1. HfZrGe2O8 in I-4m2, -4.5% biaxial strain in the (001) plane, other dimensions held: SevenNet-l3i5 (machine-learned potential) energy relative to the unstrained structure 74.16 meV atom⁻¹, ⟨σ_∥⟩ (tension positive) -24.81 GPa
2. NbReS4 in P-6m2, hexagonal, external pressure of 2 GPa: GGA-PBEsol near-Fermi-level density of states (DOS, window half-width ≈ 0.2 eV) 0.743 states/eV per atom
3. RbNaH2O2 in Pm, +1% biaxial strain in the (001) plane: GGA-PBE (remark: without LO-TO splitting) ω_max(Γ) 3729 cm⁻¹
4. Si2CO6 in C2, monoclinic, external pressure of 4 GPa: DFT-LDA a-axis length 7.358 Å, length of lattice vector b 4.718 Å, cell length c 4.989 Å, mass density 3.149 g/cm^3, average nearest-neighbor distance 1.474 Å, smallest first-neighbour distance of carbon 1.373 Å
5. CuCl, two-dimensional structure: GGA-PBEsol average nearest-neighbor distance 2.339 Å, thickness d from the bottommost to the topmost atom 3.329 Å, a-axis length 3.703 Å, average nearest-neighbor distance at the 4-coordinate Cl site 2.349 Å
6. LiMnNbO4 in P4322, tetragonal: LAK net magnetic moment μ 0.7 μB/atom
7. SnO2, two-dimensional structure: rev-vdW-DF2 electron affinity 6.1 eV
8. ZrNbCN in R3m, rhombohedral, +2% (0001) biaxial strain: GGA-PBE near-Fermi-level density of states (DOS, window half-width ≈ 0.2 eV) 0.360 states/eV per atom, mean carrier speed at the Fermi energy 6.348 10⁵ m/s, energy relative to the unstrained structure 14.07 meV atom⁻¹, ⟨σ_∥⟩ (tension positive) 9.577 GPa